DFT results

| compound | system | theory | remark | formation energy of the defect in the +1 charge state [eV] | formation energy of the defect in the 0 charge state [eV] | formation energy of the defect in the -1 charge state [eV] |
|---|---|---|---|---|---|---|
| one N atom replacing one O atom in amorphous Ga-Zn oxide (Ga:Zn atomic ratio 5:1) | at an O site with original Ga–O bond lengths of 1.79, 1.88 and 1.91 Å, E_F at the CBM, referenced to ½N2 and ½O2 | HSE06 (relaxed in HSE06) | a learned potential made the glass; not checked against measurements, and a related check on crystals missed; one site in one model | 6.55 | 4.64 | 2.80 |